[rev-vdW-DF2] CH3Cl adsorbed at the Al-terminated γ-TiAl(110) surface (remark: this method missed its lab check): ΔE_ads (negative for stable adsorption) = -0.33 eV, formation energy E_f with respect to gaseous CH4, HCl and H2 = 0.51 eV
[HSE06 ΔSCF on r2SCAN+rVV10 geometries] SiO2(101) (α-cristobalite, single SiOH: 4.9 nm⁻²), C atom (in C2H5Al; bonded to 2 H and Al) of the adsorbed product of the step O-AlMe2* + H → O-AlMe(CH2)* + H2 (earlier: AlMe3 monomer binds at O-H and loses Me as CH4), coverage 0.61 per nm² (remark: its lab check passed, but had no case like this; the product may have lower forms; less sure, as electrons probably drifted into a level that the hole pulls down; about the mean of a spin-split line): C 1s BE (vs. E_vac of the adsorbate-free surface, one-point calibration to experiment) = 289.91 eV
[r²SCAN] copper [Fm-3m], Al_Cu–Ru_Cu defect pair, 108-site supercell, 4.41 Å apart, on lattice sites 4.37 Å apart, sharing 2 host neighbours: shortest Ru-Cu interatomic distance = 2.55 angstrom, off-center displacement of Ru = 0.01 angstrom
[r²SCAN] non-crystalline Ga-Zn oxide of metal composition Ga:Zn = 1:5, O atom (neighbours Zn at 1.94 Å (which has 4 O), Zn at 1.99 Å (4 O), Zn at 2.00 Å (4 O), Ga at 2.09 Å (5 O); 2.42 Å from the defect) at interstitial H (charge 0; as H on metal; nearest metals Zn at 1.7 Å, Zn at 1.7 Å, Zn at 2.4 Å, Ga at 3.0 Å and Ga at 3.3 Å) (remark: a learned potential made the glass; this form is never the stable one in HSE06): spin-up minus spin-down s-electron count in the atomic PAW sphere = 0.003 electrons, p contribution to the atom's net spin in its projector augmented-wave (PAW) sphere = 0.104 electrons